Calculations on MnNbP$_{2}$(10$\bar{1}$0) (#164) (8.5-Å-thick slab) with PBEsol yield a mean NN distance of 2.346 Å, a slab thickness between the outermost nuclei of 7.712 Å and a shortest interatomic contact of 2.297 Å.
Calculations on PdSeS(1 0 0) (#29) (5.7-Å-thick slab) with PBEsol yield a mean NN distance of 2.256 Å, a slab thickness between the outermost nuclei of 4.097 Å and a shortest interatomic contact of 2.188 Å.
With PBE, we obtain for PbSbAsO$_{6}$(11$\bar{2}$0) (#149) (7.8-Å-thick slab) a mean NN distance of 1.916 Å, a slab thickness between the outermost nuclei of 7.659 Å and a shortest interatomic contact of 1.715 Å.
With PBE, we obtain for B20 cobalt monosilicide(0 0 1) (#198) (4.4-Å-thick slab) a mean NN distance of 2.290 Å, a slab thickness between the outermost nuclei of 2.842 Å and a shortest interatomic contact of 2.278 Å.
With PBE, we obtain for c-boron nitride(1 1 0) (6.4-Å-thick slab) a mean NN distance of 1.513 Å, a slab thickness between the outermost nuclei of 5.128 Å and a shortest interatomic contact of 1.459 Å.
With PBEsol, we obtain for the (11-20) surface of Li2NbBiO6 (R-3) (5.2 Å film) a mean NN distance of 1.938 Å, a slab thickness between the outermost nuclei of 4.716 Å and a shortest interatomic contact of 1.759 Å.
Calculations on a two-dimensional crystal of 2H-tungsten(IV) telluride (#194) (layer count 4) with rev-vdW-DF2 yield a mean NN distance of 2.736 Å, a thickness t measured between outermost atomic centres of 24.78 Å and a mean layer spacing of 7.046 Å.
Calculations on In$_{2}$Ga(0 1 0) (#69) (9.5-Å-thick slab) with PBEsol yield a mean NN distance of 3.022 Å, a slab thickness between the outermost nuclei of 7.240 Å and a shortest interatomic contact of 3.011 Å.
Calculations on A-type gadolinium sesquioxide(0001) (6.0-Å-thick slab) with PBE yield a mean NN distance of 2.330 Å, a slab thickness between the outermost nuclei of 4.272 Å and a shortest interatomic contact of 2.256 Å.
With PBE, we obtain for the (11-20) surface of TaNbSi (P3m1) (6.7 Å film) a mean NN distance of 2.510 Å, a slab thickness between the outermost nuclei of 4.474 Å and a shortest interatomic contact of 2.450 Å.
With PBE, we obtain for the (11-20) surface of GaAl3P2Sb2 (R3m) (4.2 Å film) a mean NN distance of 2.437 Å, a slab thickness between the outermost nuclei of 3.043 Å and a shortest interatomic contact of 2.304 Å.
With PBEsol, we obtain for a (110)-oriented slab of gallium monoarsenide (GaAs) (around 10 angstroms thick, outermost arsenic swapped out for nitrogen) a mean NN distance of 2.183 Å, a thickness t measured between outermost atomic centres of 6.763 Å and a d$_{NN}$ between a substituted site and the rest of the film of 1.908 Å.
With r2SCAN, we obtain for TaNbC(11$\bar{2}$0) (#156) (6.2-Å-thick slab) a mean NN distance of 2.110 Å, a slab thickness between the outermost nuclei of 4.583 Å and a shortest interatomic contact of 2.076 Å.
With PBE+D3(BJ), we obtain for a two-dimensional crystal of tungsten(IV) sulfide (WS$_{2}$) (#194) (layer count 5) a mean NN distance of 2.408 Å, a thickness t measured between outermost atomic centres of 27.47 Å and a mean layer spacing of 6.080 Å.
Calculations on ordered Zr$_{0.5}$Ti$_{0.5}$O$_{2}$(0 0 1) (#4) (5.1-Å-thick slab) with PBEsol yield a mean NN distance of 1.935 Å, a slab thickness between the outermost nuclei of 4.364 Å and a shortest interatomic contact of 1.895 Å.
Calculations on B19 TiPt(1 0 0) (#51) (9.3-Å-thick slab) with PBE yield a mean NN distance of 2.683 Å, a slab thickness between the outermost nuclei of 6.998 Å and a shortest interatomic contact of 2.649 Å.
With PBE, we obtain for the (11-20) surface of delta-WN (P-6m2) (10.0 Å film) a mean NN distance of 2.152 Å, a slab thickness between the outermost nuclei of 8.462 Å and a shortest interatomic contact of 2.106 Å.
With rVV10, we obtain for a two-dimensional crystal of mackinawite (iron monosulfide) (1 layer thick) a mean NN distance of 2.185 Å, a thickness t measured between outermost atomic centres of 2.472 Å and a lattice parameter a of 3.603 Å.
Calculations on ordered Cd$_{0.2}$Hg$_{0.8}$S(11$\bar{2}$0) (#160) (4.1-Å-thick slab) with PBEsol yield a mean NN distance of 2.450 Å, a slab thickness between the outermost nuclei of 2.465 Å and a shortest interatomic contact of 2.446 Å.
Calculations on a sheet of Sb3AsN4 with PBE yield a mean NN distance of 2.010 Å, a thickness t measured between outermost atomic centres of 2.449 Å, a lattice parameter a of 6.444 Å, a lattice parameter b of 8.255 Å, a mean separation ⟨d⟩ between arsenic and its 3 closest neighbors of 1.926 Å and a mean separation ⟨d⟩ between antimony and its 3 closest neighbors of 2.108 Å.
With PBE, we obtain for ordered Ge$_{0.5}$Si$_{0.5}$O$_{2}$(0 0 1) (#14) (4.7-Å-thick slab) a mean NN distance of 1.674 Å, a slab thickness between the outermost nuclei of 4.073 Å and a shortest interatomic contact of 1.629 Å.
Calculations on rock-salt zirconium(III) nitride(1 1 0) (#225) (11.4-Å-thick slab) with PBE yield a mean NN distance of 2.223 Å, a slab thickness between the outermost nuclei of 9.557 Å and a shortest interatomic contact of 2.168 Å.
Calculations on ordered Hf$_{0.5}$Ti$_{0.5}$O$_{2}$(1 0 0) (#31) (3.9-Å-thick slab) with PBEsol yield a mean NN distance of 1.834 Å, a slab thickness between the outermost nuclei of 2.442 Å and a shortest interatomic contact of 1.805 Å.
Calculations on the (100) surface of FeCl2 (P42/mnm) (5.9 Å film) with PBE (remark: not the ground state) yield a mean NN distance of 2.370 Å, a slab thickness between the outermost nuclei of 5.216 Å and a shortest interatomic contact of 2.370 Å.
With r2SCAN, we obtain for CaLaAlO$_{4}$(1 0 0) (#107) (9.3-Å-thick slab) a mean NN distance of 2.020 Å, a slab thickness between the outermost nuclei of 7.720 Å and a shortest interatomic contact of 1.789 Å.
Calculations on the (100) surface of NaCuO2 (C2/m) (11.5 Å film) with PBE yield a mean NN distance of 1.984 Å, a slab thickness between the outermost nuclei of 9.226 Å and a shortest interatomic contact of 1.851 Å.
With PBEsol, we obtain for ordered Hf$_{0.5}$Zr$_{0.5}$S$_{2}$(0 1 0) (#14) (6.3-Å-thick slab) a mean NN distance of 2.423 Å, a slab thickness between the outermost nuclei of 5.394 Å and a shortest interatomic contact of 2.414 Å.
With PBEsol, we obtain for NaLi$_{2}$Sc$_{3}$N$_{3}$Cl$_{3}$(0 1 0) (#8) (10.0-Å-thick slab) a mean NN distance of 2.169 Å, a slab thickness between the outermost nuclei of 9.236 Å and a shortest interatomic contact of 1.926 Å.
Calculations on a (0001)-oriented slab of Au$_{2}$InGa$_{2}$ (thickness ≈ 13 Å, indices referred to the ordered cell, Al substituted for the outermost Ga) with PBEsol yield a mean NN distance of 2.612 Å, a thickness t measured between outermost atomic centres of 10.58 Å and a d$_{NN}$ between a substituted site and the rest of the film of 2.517 Å.
Calculations on a two-dimensional crystal of MoSeTe (#31) (1 layer thick) with PBE+D3(BJ) yield a mean NN distance of 2.606 Å, a thickness t measured between outermost atomic centres of 3.936 Å, a lattice parameter a of 3.321 Å and a lattice parameter b of 6.124 Å.
Calculations on the (11-20) surface of hexagonal MnNiGe (P63/mmc) (6.1 Å film) with PBE yield a mean NN distance of 2.466 Å, a slab thickness between the outermost nuclei of 4.408 Å and a shortest interatomic contact of 2.357 Å.
With PBE, we obtain for face-centered cubic cobalt metal(0 0 1) (7.0-Å-thick slab) a mean NN distance of 2.439 Å, a slab thickness between the outermost nuclei of 5.184 Å and a shortest interatomic contact of 2.439 Å.